DFT results

Ni₅Cm₄Hf₅Ge₄As₂F₁₀ (No. 160) by HSE06 hybrid DFT → largest atomic moment 6.51 μB, magnetisation 0.71 T
Ag3NiNbO5 (P-1) by r²SCAN+U → volume 13.7 Å³/atom
LaLiO₆V₂ (No. 65), (111) surface plane by r2SCAN meta-GGA (remark: perhaps lowered by a distortion) → surface energy 1.00 J/m2
GaN₃W (No. 31) by r2SCAN meta-GGA → volume 10.5 Å³/atom
Co₂Mn₅S₈ (No. 8) by r2SCAN meta-GGA (remark: the magnetic order is undecided) → largest atomic moment 4.09 μB, magnetisation 0.26 T, lead of parallel spins over the best other order -175 meV per magnetic atom
AlBi₃Cu₃In (No. 2), no spin by r²SCAN+rVV10 → formation energy -0.07 eV/atom
FeGa₂Rh (No. 225) by DFT (PBEsol) → density 9.88 g/cm³, energy above competing phases 59 meV/atom, states at Fermi level 0.41 per eV per atom
CaGeMn₂N₄ (No. 65) by r2SCAN meta-GGA → density 5.61 g/cm³, energy above competing phases 180 meV/atom, cohesive energy 4.46 eV/atom, states at Fermi level 0.14 per eV per atom